DFT results

Q: What does rev-vdW-DF2 give for the band of the antisymmetric C-H stretch of CH3 bonded to N (the lower in wavenumber of 2 such; 7 modes per cell) at the reacting site after the step O-H* + Mo(NMe2)4 → O-Mo(NMe2)3* + HNMe2 on hydroxylated α-cristobalite SiO$_{2}$(101) (single silanols, 4.9 OH/nm²) (1.6 nm² cell) (remark: such values missed their lab check in r2SCAN+rVV10; the product may have lower forms)?
A: The intensity-weighted mean harmonic frequency is 2937 1/cm.